| Formula | Symmetry | Functional | Result |
|---|---|---|---|
| C16H16BrNO5 | P2_1, #4 | HSE | theoretical lowest direct bandgap 4.27 eV; theoretical fundamental gap including spin–orbit effects 4.20 eV |
| TaNi4P2 | P42/mnm | r²SCAN | average Bader volume per Ta atom 13.3 Å^3; average Bader volume per Ni atom 10.1 Å^3; average Bader volume per P atom 13.4 Å^3 |
| Mg3ZrRh4 | P4/mmm | r²SCAN | average Bader volume per Mg atom 5.2 Å^3; average Bader volume per Zr atom 12.7 Å^3; average Bader volume per Rh atom 23.8 Å^3 |
| Ba2FeTiO6 | P3m1, #156 | HSE | theoretical energy gap for one spin direction 2.65 eV |
| SrV(PO4)2 | C2/m, #12 | HSE | magnitude of the largest V magnetic moment within atomic spheres 0.79 μ_B |
| CaMgZn | P-62m, #189 | r²SCAN | mean atomic volume 24.4 Å3/atom |
| alpha-tantalum | - | r²SCAN | imaginary dielectric function ε_2 (interband only) at 0.5 eV 3.6; imaginary dielectric function ε_2 (interband only) at 0.75 eV 3.7; imaginary dielectric function ε_2 (interband only) at 1 eV 5.0; imaginary dielectric function ε_2 (interband only) at 1.25 eV 6.4; imaginary dielectric function ε_2 (interband only) at 1.5 eV 6.5; imaginary dielectric function ε_2 (interband only) at 2 eV 5.3 |
| TiRuRhSn | F-43m | r²SCAN | mean local plus induced spin moment per Ru atom 0.41 μ_B; mean local plus induced spin moment per Rh atom 0.58 μ_B |